Simulation summary

When trigonal HfTi2Te6 (space group P-31m) is calculated with rVV10, the bulk modulus K is 33 GPa.

When trigonal RbKPtC2 (space group P3m1) is calculated with PBEsol, the bulk modulus K is 42 GPa.

We ran HSE06 on orthorhombic IrGaS (space group Pmn21) and found that its bulk modulus K is 146 GPa.

When tetragonal Ga2SbTe4 (space group I4/m) is calculated with PBEsol, the bulk modulus K is 22 GPa.

When monoclinic Zn2Hg2Se2STe (space group Pm) is calculated with Stillinger-Weber (force field), the bulk modulus K is 65 GPa.

We ran PET-MAD-S 1.6 (machine-learned potential) on rhombohedral CsLi2P (space group R-3m) and found that its bulk modulus K is 22 GPa.

We ran PBEsol on orthorhombic Cd4S2SeTe (space group Amm2) and found that its bulk modulus K is 53 GPa.

We ran PBEsol on hexagonal Ni2Cu3Al3 (space group P-62m) and found that its bulk modulus K is 152 GPa.